First-principles data

Al0.25Ga0.75N/Si3N4 heterostructure formed on the polar surfaces of Al0.25Ga0.75N, N atom (bonded to 2 Si at 1.72 to 1.77 Å and 1 Ga at 1.96 Å; 0.0 Å from the defect's centre; 1.3 Å into the amorphous Si3N4 from the interface at the metal face (0001) of Al0.25Ga0.75N) at an N dangling bond (backed by two Si and one Ga) (charge -1; 1.3 Å into the amorphous Si3N4 from the interface at the metal face (0001) of Al0.25Ga0.75N) in a stack / PBEsol ΔSCF on HSE06 geometries (remark: atoms' shifts narrowly missed their lab check; one small model of the interface) / N 1s core-level shift relative to the same atom in the defect-free structure -1.93 eV / initial-state component of the N 1s CLS vs. the same atom in the defect-free cell -1.72 eV / final-state contribution to the N 1s core-level shift relative to the same atom without the defect -0.21 eV
clean MgO(100) slab, band of the umbrella of CH3 bonded to N (mixed with the antisymmetric deformation of CH3 bonded to Si; 2 modes per cell) at the reacting site after the step SiMe3(NMe2) → SiMe3* + NMe2*, 1.4 nm² cell / HSE06-D3(BJ) (remark: such values missed their lab check in r2SCAN+rVV10; the product may have lower forms) / intensity-weighted band centre (harmonic) 1431 1/cm
4L GaSe (AbbA BccB CbbC AccA stacking), sites lettered from the bottom, anions in capitals / rev-vdW-DF2 (remark: not checked against measurements) / in-plane lattice parameter a constrained to the monolayer value 3.783 angstrom / electrostatic potential difference (vacuum above minus vacuum below) 0.0 mV / out-of-plane 2D polarisation (positive upwards) 0.000 pC/m
gas-phase insertion reaction of SiHCl with SiH2Cl2 giving SiH2ClSiHCl2 / ωB97X-D3(BJ) / r(Si–Cl) of the reacting bond in the first reactant 2.04 angstrom / Mayer bond order of the reacting Si-Cl bond in the first reactant 1.18 / Hirshfeld charge of Si in the first reactant 0.35 e
N on Si's site with added H near the interface of nitrided SiO2 on Si(001), 4.2 Å into the Si from interface 1 / HSE06 (remark: one site in one model; shallow levels aren't counted) / stable defect charge state q from VBM to CBM of Si 0.00 e
bixbyite In2O3 in Ia-3, (Mo_{In}–O_{i}) defect complex, in its lowest form at each charge / DD-r2SCAN (remark: not checked against measurements) / V_rel (q = 0) 1.7 Å³
amorphous phase of InGaZnO4, reaction Zn-O + H2 → Zn-H + H-O of one molecule with one Zn-O bond, at one 1.99 Å bond picked as typical, with the attacked Zn bonded to 4 O, and the leaving O to 3 Zn and 1 In at angles of 107°, 108° and 126° to the bond / rev-vdW-DF2 on r2SCAN+rVV10 geometries (remark: the same calculation in r2SCAN+rVV10 missed its lab check on reaction energies; a learned potential made the glass; other bonds change too; the search is unsure in glasses with a metal; reducing the cations instead may be far more favourable) / energy change on reaction, starting from the free gas and the gas-free glass (negative when favoured) 1.37 eV
reaction SiH(SiH3)2-SiH3 + H2O (Si-Si cleavage, aqueous, Si cluster model), 1 further explicit water, in pure water, direct path with no adduct / DLPNO-CCSD(T)/CBS//B3LYP-D4 plus ωB97M-V/SMD solvation (remark: this method missed its lab check; a structure keeps a stray imaginary mode) / ΔG(TS) relative to separated reactants (Si–O formation, Si–Si scission, H transfer, 25 °C) 177.9 kJ/mol
the reaction AlH2* → AlH* + H* on Al-terminated Ni2Al3(10-11) / harmonic transition-state theory on optB88-vdW//rev-vdW-DF2 (remark: the same calculation in rev-vdW-DF2 missed its lab check on barriers) / log10 of the forward rate constant in s⁻¹ at 200 °C 11.5 / log10 of the forward rate constant in s⁻¹ at 300 °C 11.8 / log10 of the forward rate constant in s⁻¹ at 400 °C 12.1 / log10 of the site-normalized backward rate constant in s⁻¹ at unit coverages, 300 °C 9.3
reaction Ti(CH3)2Cp2* + H* → Ti(CH3)Cp2* + CH4* on Si-terminated TiSi(210) (axes b < c < a) / optB88-vdW//rev-vdW-DF2 (remark: the same calculation in rev-vdW-DF2 missed its lab check) / activation energy relative to the separately adsorbed reactants 1.03 eV
HfZrO4 in Pc, (Al_{Hf}–Ga_{Hf}) defect complex, polar orthorhombic phase, Hf and Zr in alternate (001) planes, charge -1, spin 1/2, about C1 symmetry, nucleus: O with 1 Al at 1.85 Å and 1 Zr at 2.22 Å, with the most spin / r2SCAN on HSE06 geometries (remark: this charge is never the stable one) / eQV_zz/h at the ¹⁷O nucleus -11.1 MHz / net spin within the atom's Voronoi cell 0.683 electrons
Cl-modified Cu(110) (8.4 Cl nm⁻² added to the bare surface), recoil ejection of Cu from the surface, kick along the outward normal to the Cu atom, which has 7 Cu-Cu and 2 Cu-Cl bonds to the surface and lies 1.82 Å below the highest atom, 0.72 nm² cell at 0 K, one trajectory after a recoil of 6.24 eV, the departing fragment being the kicked atoms with any ligands that hung on them, less any that have broken away / r2SCAN molecular dynamics / normal kinetic energy of the departing fragment at 105.14 fs 1.55 eV / normal kinetic energy of the departing fragment at 131.29 fs 1.06 eV / normal kinetic energy of the departing fragment at 162.55 fs 0.56 eV